the gas-phase dissociative ionization e⁻ + NMe3 → NMe2 + CH3⁺ + 2 e⁻ (parent molecule: trimethylamine) was studied in PBE0-D3(BJ)//ωB97X-D3(BJ), where its thermochemical threshold energy at 0 K equals 13.15 eV.

Within r²SCAN on r²SCAN+rVV10 geometries, reacted MeCHO (turned into C3H7O (with CH3 from the slab, on Si)) on CH3-terminated amorphous SiO2 (4.1 Si-CH3 nm⁻²) (surface concentration Γ = 0.69 nm⁻²) (remark: one small patch, and a learned potential made the glass; other products may be lower) is found to have a shift of the vacuum level by the adsorbate (relative to the adsorbate-free surface) of 0.15 eV.

Within DFT-r2SCAN, a Zn atom (bonded to 4 O; 2.45 Å from the defect) at an O vacancy holding one H (charge -1; as H on metal; the missing O was bonded to 1 In and 3 Zn; nearest metals Zn at 1.5 Å, Zn at 1.7 Å, Zn at 1.8 Å, Zn at 2.6 Å and Zn at 2.9 Å) in amorphous ternary oxide containing indium and zinc in a mole ratio of 1 to 3 (remark: not checked against measurements; a learned potential made the glass; metals trap two of the electrons, and in HSE06 such forms are almost never as stable as charge +1; without the cell's charged background, about 0.2 eV higher per unit of positive charge; with the core hole its sign may differ) is found to have an initial-state Zn 1s binding-energy shift (relative to its element's mean in the defect-free film) of -0.36 eV and an initial-state Zn 1s binding-energy shift (relative to the same atom without the defect) of 0.00 eV.

Within ωB97M-V//ωB97X-D3(BJ), the gas-phase ion-pair formation e⁻ + InF3(thf) → InF2(thf)⁺ + F⁻ + e⁻ (thf: tetrahydrofuran) (remark: not checked against measurements) is found to have a thermochemical threshold energy at 0 K of 8.63 eV.